First-principles data

[RPBE + transition-state theory with r2SCAN vibrations] the Li adatom on Al/Li-terminated L12 Al3Li(111), top atoms shifted to the lowest form found in the cut's own cell (remark: the same calculation in r2SCAN missed its lab check on pure metals' adatoms; this form of the face wouldn't be stable in equilibrium): log10 D_defect (cm²/s) at 300 °C, ⊥ [10-1] = -4.4, lg(δD) for surface mass transport, δD in cm³/s, T = 100 °C, across [10-1], stoichiometric crystal = -16.4, lg(δD) for surface mass transport, δD in cm³/s, T = 300 °C, across [10-1], stoichiometric crystal = -14.1, lg(δD) for surface mass transport, δD in cm³/s, T = 400 °C, across [10-1], stoichiometric crystal = -13.5
[PBEsol + transition-state theory with r2SCAN vibrations] Al4Ca (I4/mmm, no. 139), aluminum-on-calcium-site plus calcium monovacancy pair (remark: the same calculation in r2SCAN missed its lab check on diffusion in compounds; a lower path may exist): log10 D_defect (cm²/s) at 300 °C, in-plane (⊥ c) = -19.6
[RPBE + transition-state theory with r2SCAN vibrations] lanthanum disilicide (LaSi2) (I4_1/amd, no. 141), vacant silicon site (Va_{Si}) (remark: the same calculation in r2SCAN missed its lab check on diffusion in compounds): log10 D_defect (cm²/s) at 300 °C, in-plane (⊥ c) = -5.7
[PBEsol + transition-state theory with r2SCAN vibrations] Ta vacancy on CuAl2-structured Ta2Si(211) with Si termination, bulk-truncated surface (remark: the same calculation in r2SCAN missed its lab check on pure metals' adatoms; another, rearranged cut of this plane is lower; this ideal face wouldn't be stable in equilibrium): decimal logarithm of the defect diffusivity in cm²/s for surface migration along [-111] at 300 °C = -15.7, log10 of the surface-layer thickness–diffusivity product for mass transport (δD, cm^3 s^-1), 100 °C, along [-111], at exact stoichiometry = -35.9, log10 of the surface-layer thickness–diffusivity product for mass transport (δD, cm^3 s^-1), 300 °C, along [-111], at exact stoichiometry = -27.0, log10 of the surface-layer thickness–diffusivity product for mass transport (δD, cm^3 s^-1), 400 °C, along [-111], at exact stoichiometry = -24.5
[RPBE + transition-state theory with r2SCAN vibrations] Al2Ca (Fd-3m, no. 227), calcium interstitial (Ca_{i}) (remark: the same calculation in r2SCAN missed its lab check on diffusion in compounds; its lowest form is Ca on Al's site plus Al interstitial; a lower path may exist): log10 of the defect diffusion coefficient in cm²/s at 300 °C = -13.6
[PBEsol + transition-state theory with r2SCAN vibrations] scandium monosilicide (ScSi) (Cmcm, no. 63), scandium-on-silicon-site plus silicon monovacancy pair (remark: the same calculation in r2SCAN missed its lab check on diffusion in compounds): log10 of the defect diffusion coefficient along the b axis in cm²/s at 300 °C = -32.0
[RPBE + transition-state theory with r2SCAN vibrations] single calcium adatom on the calcium-terminated (010) face of CrB-structured CaSi, most stable termination, unreconstructed (remark: the same calculation in r2SCAN missed its lab check on pure metals' adatoms; uses lower magnetic states in which it wasn't relaxed): log10 D_defect (cm²/s) at 300 °C, ⊥ [001] = -6.8, lg(δD) for surface mass transport, δD in cm³/s, T = 100 °C, across [001], stoichiometric crystal = -35.8, lg(δD) for surface mass transport, δD in cm³/s, T = 300 °C, across [001], stoichiometric crystal = -26.5, lg(δD) for surface mass transport, δD in cm³/s, T = 400 °C, across [001], stoichiometric crystal = -23.9
[RPBE + transition-state theory with r2SCAN vibrations] Al adatom on Al-terminated θ-CuAl2(211), most stable termination, unreconstructed (remark: the same calculation in r2SCAN missed its lab check on pure metals' adatoms; this ideal face wouldn't be stable in equilibrium): decimal logarithm of the defect diffusivity in cm²/s for surface migration along [-111] at 300 °C = -6.8, log10 of the surface-layer thickness–diffusivity product for mass transport (δD, cm^3 s^-1), 100 °C, along [-111], at exact stoichiometry = -20.5, log10 of the surface-layer thickness–diffusivity product for mass transport (δD, cm^3 s^-1), 300 °C, along [-111], at exact stoichiometry = -16.4, log10 of the surface-layer thickness–diffusivity product for mass transport (δD, cm^3 s^-1), 400 °C, along [-111], at exact stoichiometry = -15.3